First-principles data

Q: What does GGA-PBE give for a chlorine atom occupying a selenium lattice site (Cl(Se)) (next to 2 Hf and 1 Ti) in a sheet of hafnium titanium selenide (HfTiSe₄) (doped with 6.25% chlorine) (remark: doubtful)?
A: The mean density of states in a window of roughly ±0.4 eV centred on EF is 0.243 states/eV per atom.

Q: What does GGA-PBEsol give for Ge substituting for In in InBi (P4/nmm) (12.5% Ge)?
A: The mean density of states in a window of roughly ±0.4 eV centred on EF is 0.365 states/eV per atom.

Task: estimate the GGA-PBEsol result for a neutral Ga interstitial in Ti2GaAs3 (P-6m2) (24-atom cell) (remark: doubtful: the cells may differ in a second way, such as a distortion that only some of them made, so their differences needn't come from the stated change).
Answer: mean density of states in a window of roughly ±0.4 eV centred on EF 0.483 states/eV per atom

Q: What does DFT-LDA give for Mn₃Fe intermetallic (Pm3̄m)?
A: The mean density of states in a window of roughly ±0.4 eV centred on EF is 1.443 states/eV per atom, the arithmetic mean of the Voigt and Reuss shear moduli is 162.7 GPa, the Hill Young's modulus EH is 420.7 GPa, the VRH Poisson's ratio is 0.293, the isotropic aggregate VP is 7.769 km s⁻¹ and the polycrystalline shear wave velocity is 4.206 km s⁻¹.